Simulation summary

With PET-OMAD-S (machine-learned potential), we obtain for rhombohedral AlN in R3m, No. 160 a Hill shear modulus of 115.6 GPa, an E_Hill of 289.5 GPa, an energy relative to wurtzite of 13.16 meV per atom, a Hill-averaged Poisson ratio of 0.252, an empirically estimated Vickers hardness of 17.46 GPa and a polycrystalline longitudinal sound velocity of 10.37 km/s. As measured, AlN (P63mc) has a shear modulus of 131 GPa (ceramic, average over several tests, plate impact tests) and a Poisson's ratio of 0.25 (ceramic, hot-pressed). As measured, AlN (hexagonal, P63mc) has a Young's modulus of 345 GPa. As measured, AlN (wurtzite, P63mc) has a Knoop hardness of 1200 kgf/mm² (300 K) and a longitudinal speed of sound of 10127 m/s, or 10.127 km/s. Calculations on Rb2AuBi in Cmcm with GGA-PBEsol (remark: without LO-TO splitting) yield a maximum zone-center phonon frequency (no LO-TO splitting) of 151 cm⁻¹. Calculations on orthorhombic HfNi₅ in Cmmm, No. 65 (under biaxial strain of +3% in the (100) plane) with HSE yield a DOS within ~0.2 eV of EF of 0.469 states/eV per atom, an E_strain of 15.46 meV per atom and a mean in-plane stress σ∥ (positive = tensile) of 6.321 GPa. Calculations on V3S3SeTe2 in Cm (on the lattice of Mo3S3SeTe2) with HSE06+D3(BJ) yield a largest single-site spin moment (m_max) of 1.207 μ_B.